When Ni4GaGe3 (Im-3m) is calculated with DFT (PBEsol) (remark: without LO-TO splitting), the highest optical phonon frequency at Γ is 222 1/cm.
We ran DFT (PBEsol) on Y3O4Br (P4/mmm) (remark: without LO-TO splitting) and found that its highest optical phonon frequency at Γ is 556 1/cm.
We ran MACE-MPA-0 (machine-learned potential) on Ba2MgCu (R3m) (remark: without LO-TO splitting) and found that its highest optical phonon frequency at Γ is 196 1/cm.
When TiWTaC3 (Imm2) is calculated with DFT (PBEsol) (remark: without LO-TO splitting), the highest optical phonon frequency at Γ is 673 1/cm.
When C15 NbCr2 (Fd-3m) is calculated with HSEsol (remark: without LO-TO splitting), the highest optical phonon frequency at Γ is 423 1/cm.
When TiSi3C4 (R3m) (at p = 16 GPa) is calculated with DFT (PBEsol) (remark: without LO-TO splitting), the highest optical phonon frequency at Γ is 925 1/cm.
When CdSiN2 (I-42d) is calculated with hybrid DFT (HSE06) (remark: without LO-TO splitting), the highest optical phonon frequency at Γ is 929 1/cm.
We ran MACE-MPA-0 (machine-learned potential) on VCr3 (Immm) (remark: without LO-TO splitting) and found that its highest optical phonon frequency at Γ is 341 1/cm.